Calculated properties

| Compound | Case | Method | Remark | Result |
|---|---|---|---|---|
| SiO2 on 4H-SiC(11-20) | C atom (bonded to 3 Si at 1.79 to 1.81 Å; 0.0 Å from the defect's centre; 0.8 Å into the 4H-SiC from the interface) at a C dangling bond (backed by three Si) (charge -1; 0.8 Å into the 4H-SiC from the interface) in a stack | HSE06 ΔSCF | atoms' shifts narrowly missed their lab check; one small model of the interface | core-level C 1s binding-energy shift (relative to the mean line inside the 4H-SiC without the defect) -2.05 eV |
| gas-phase reaction MoF5(NCO) → MoF5 + NCO | - | a collision-limit estimate on ωB97M(2)//PBE0-D3(BJ) | not checked against measurements | log10 of an upper bound on the high-pressure rate constant in s⁻¹ (200 °C) -7.2; log10 of an upper bound on the high-pressure rate constant in s⁻¹ (300 °C) -2.5; log10 of an upper bound on the high-pressure rate constant in s⁻¹ (400 °C) 0.7 |